{"formula": "intermetallic Hf₂CuAl", "sg": "Amm2", "xc": "BLYP", "N(E) within ~0.2 eV of EF [states/eV per atom]": 1.046, "mean Fermi speed [10⁵ m/s]": 2.653}
{"formula": "intermetallic Ta₃In", "sg": "P4/mmm", "case": "+1.2% biaxial strain in the (100) plane", "xc": "HISS+SOC", "N(E) within ~0.2 eV of EF [states/eV per atom]": 0.478, "mean Fermi speed [10⁵ m/s]": 4.043, "E(ε) − E(0) [meV/atom]": 4.124, "average in-plane stress (tensile positive) [GPa]": 2.961}
{"formula": "Ti2Rh", "sg": "I4/mmm", "case": "+1% biaxial strain in the (100) plane, other dimensions held", "xc": "HSE", "N(E) within ~0.2 eV of EF [states/eV per atom]": 0.337, "mean Fermi speed [10⁵ m/s]": 5.309, "E(ε) − E(0) [meV/atom]": 3.952, "average in-plane stress (tensile positive) [GPa]": 4.118}
{"formula": "intermetallic MoNi", "sg": "Pmma", "xc": "HISS", "N(E) within ~0.2 eV of EF [states/eV per atom]": 0.554, "mean Fermi speed [10⁵ m/s]": 4.620}